First-principles data

We ran HSE06@PBE on a sheet of SnSb2Se2Te2 (two layers, parallel, Te over Sn) (remark: doubtful: the step to a band edge, which was taken from another method's bands, may not hold here) and found that its electron affinity χ is 4.74 eV. When a 2D form of Bi$_2$Te$_3$ (two layers, parallel, Te over a deeper Te) is calculated with RPBE+D3, the electron affinity χ is 4.25 eV. We ran PBE+D3(BJ) on a 2D form of GaInS$_2$ (two layers, turned 180°, S over a hollow) (remark: doubtful) and found that its electron affinity χ is 4.25 eV. When a 2D form of S$_2$W (two layers, parallel, S over S) is calculated with PBEsol0, the electron affinity χ is 3.41 eV. When a 2D form of IPZn$_2$ (two layers, turned 180°, I over P) is calculated with PBE+D3(BJ) (remark: doubtful), the electron affinity χ is 3.68 eV. When a 2D form of GaInSe$_2$ (two layers, turned 180°, Se over In) is calculated with r²SCAN+rVV10 (remark: doubtful), the electron affinity χ is 4.61 eV. When a 2D form of HSi$_3$ (two layers, turned 180°, H over a hollow) is calculated with rev-vdW-DF2, the electron affinity χ is 3.94 eV. When a 2D form of InTe (two layers, turned 180°, Te over In) is calculated with PBE+D3(BJ), the electron affinity χ is 4.06 eV. When a 2D form of O$_2$Pt (two layers, turned 180°, O over O) is calculated with HSE06@PBE, the electron affinity χ is 5.04 eV. When a sheet of SbNbC2 is calculated with LDA (remark: doubtful), the electron affinity χ is 5.32 eV. When a sheet of SnSe2 (two layers, parallel, Se over Sn) is calculated with HSE06@PBE, the electron affinity χ is 5.33 eV. We ran PBE+D3(BJ) on a 2D form of CdCl$_2$ and found that its electron affinity χ is 4.03 eV. When a 2D form of MoTe$_2$ (two layers, parallel, Te over a hollow) is calculated with LDA (remark: doubtful), the electron affinity χ is 4.05 eV. We ran HSE06@PBE on a sheet of InGaTe2 (two layers, turned 180°, Te over a hollow) (remark: doubtful) and found that its electron affinity χ is 3.77 eV. When a 2D form of Bi$_2$Se$_2$Te (two layers, parallel, Se over Te) is calculated with HSE06@PBE, the electron affinity χ is 4.60 eV. When a 2D form of InS (two layers, turned 180°, S over S) is calculated with optB88-vdW, the electron affinity χ is 5.07 eV. We ran HSEsol on a 2D form of InSe and found that its electron affinity χ is 4.21 eV. When a 2D form of PtSe$_2$ (two layers, turned 180°, Se over Se) is calculated with PBE+D3(BJ), the electron affinity χ is 4.50 eV. We ran LDA on a 2D form of GeSbScSe$_4$ (two layers, parallel, Se over Sc) (remark: doubtful) and found that its electron affinity χ is 5.11 eV. We ran HSE06@PBE on a sheet of Cd2AsI and found that its electron affinity χ is 3.61 eV. We ran LDA on a 2D form of SSeW (two layers, parallel, S over Se) (remark: doubtful) and found that its electron affinity χ is 3.53 eV. We ran r²SCAN+rVV10 on a 2D form of PtSSe (two layers, parallel, Se over S) (remark: doubtful) and found that its electron affinity χ is 5.51 eV. We ran LDA on a sheet of ZrAsBr (remark: doubtful) and found that its electron affinity χ is 3.87 eV. When a 2D form of SeTeW (two layers, parallel, Te over a hollow) is calculated with rev-vdW-DF2 (remark: doubtful), the electron affinity χ is 4.58 eV.